Computed values

With r²SCAN, we obtain for a free-standing (001) slab, 1.07 nm thick, of orthorhombic TiSi2 (Fddd) (short axis a, long axis c, 5 layers of atoms, ordered O adsorption on the top surface only, areal density 5.1 at./nm², temperature 300 K, transport direction [100]) (remark: not checked against measurements; for the clean film: magnetic here, unlike the bulk, perhaps spuriously; for the clean film: functionals differ widely on its moments) a ratio to the clean film's ballistic conductance (along the same crystal direction) of 1.03.
With r²SCAN, we obtain for a free-standing (001) slab, 0.78 nm thick, of tetragonal MoSi2 (I4/mmm) (6 atomic planes, both sides ending in Si 1.29 Å above the adjacent Mo plane as cut, ordered H overlayer adsorbed on the upper side at 9.7 atoms nm⁻², current in the [110] direction at 300 K) (remark: not checked against measurements; for the clean film: very sensitive to the Fermi level) a ratio to the clean film's ballistic conductance (along the same crystal direction) of 1.76.
Calculations on a free-standing (110) slab, 1.9 nm thick, of cubic RuAl (Pm-3m) (9-atomic-layer slab, ordered F adsorption on the top side at a coverage of 7.9 × 10¹⁴ atoms/cm², conduction along [001] at 300 K) with r²SCAN (remark: not checked against measurements; for the clean film: magnetic here, unlike the bulk, perhaps spuriously; for the clean film: functionals differ widely on its moments) yield a ratio to the clean film's ballistic conductance (along the same crystal direction) of 0.963.
Calculations on a free-standing 0.62 nm thick (111) film of NiSi2 (Fm-3m) (6 atomic layers, both faces Si-terminated and cut 0.78 Å above the next Ni layer, with 8 F atoms/nm² adsorbed in an ordered layer on the top face, 300 K, current along [1-21]) with PBEsol on rescaled r2SCAN geometries (remark: not checked against measurements; for the clean film: a slightly lower magnetic state may exist) yield a ratio to the clean film's ballistic conductance (along the same crystal direction) of 1.07.
With PBEsol on rescaled r2SCAN geometries, we obtain for a free-standing (100) slab, 1.1 nm thick, of cubic Mo (Im-3m) (7-atomic-layer slab, ordered H adsorption on the top side at a coverage of 10.1 × 10¹⁴ atoms/cm², conduction along [011] at 300 K) (remark: not checked against measurements; for the clean film: functionals differ widely on its moments) a ratio to the clean film's ballistic conductance (along the same crystal direction) of 0.828.
With r²SCAN, we obtain for a free-standing 1.09 nm thick (110) film of Ir (Fm-3m) (8 atomic layers, with 9.5 F atoms/nm² adsorbed in an ordered layer on the top face, 300 K, current along [1-10]) (remark: not checked against measurements; magnetic here, unlike the bulk, perhaps spuriously; functionals differ widely on its moments; for the clean film: a lower magnetic state may have been missed) a ratio to the clean film's ballistic conductance (along the same crystal direction) of 0.826.
With RPBE on rescaled r2SCAN geometries, we obtain for a free-standing (001) slab, 0.84 nm thick, of orthorhombic NiSi (Pnma) (12 atomic planes, both sides ending in Si 0.59 Å above the adjacent Ni plane as cut, ordered O overlayer adsorbed on the upper side at 5.9 atoms nm⁻², current in the [100] direction at 300 K) (remark: not checked against measurements; for the clean film: a slightly lower magnetic state may exist) a ratio to the clean film's ballistic conductance (along the same crystal direction) of 0.834.
With r²SCAN, we obtain for a free-standing (100) slab, 0.69 nm thick, of tetragonal NbAs (I41md) (4-atomic-layer slab, ordered H adsorption on the top side at a coverage of 2.4 × 10¹⁴ atoms/cm², conduction along [010] at 300 K) (remark: not checked against measurements; a slightly lower magnetic state may exist; for the clean film: a slightly lower magnetic state may exist) a ratio to the clean film's ballistic conductance (along the same crystal direction) of 0.865.
With RPBE on rescaled r2SCAN geometries, we obtain for a free-standing (111) slab, 1.1 nm thick, of cubic Rh (Fm-3m) (5-atomic-layer slab, ordered Cl adsorption on the top side at a coverage of 8 × 10¹⁴ atoms/cm², conduction along [10-1] at 300 K) (remark: not checked against measurements; the adsorbed atoms are so close that they probably repel and overlap; for the clean film: functionals differ widely on its moments) a ratio to the clean film's ballistic conductance (along the same crystal direction) of 0.820.
With r²SCAN, we obtain for a free-standing (0001) slab, 0.8 nm thick, of hexagonal MoP (P-6m2) (conduction along [11-20] at 300 K, ordered array of 5.5 nitrogen adatoms per nm² on the upper face of 5 atomic layers ending in molybdenum on both sides) (remark: not checked against measurements; for the clean film: magnetic here, unlike the bulk, perhaps spuriously; for the clean film: functionals differ widely on its moments) a ratio to the clean film's ballistic conductance (along the same crystal direction) of 0.498.